At the r2SCAN+rVV10 level, a ferroelectric o-phase (Pca21) HfO₂ (111) layer between two grounded Ru (0001) contacts (6 cation planes thick, hcp Ru strained to fit the film, abrupt single-domain model, polarization counted from cubic fluorite, with 1/2 O removed for each outermost cation at its top interface, polarized away from the top interface) (remark: not checked against measurements; includes any change in the interface's reconstruction) shows an energy change from the stoichiometric interface (relative to O2 at 0 K, uncorrected) of 4.08 eV per O removed.